First-principles data

We ran HSE on YIrAl6 (space group #123) (remark: doubtful: it includes the strain energy of another functional's geometry) and found that its formation energy per atom is -0.6 eV per atom.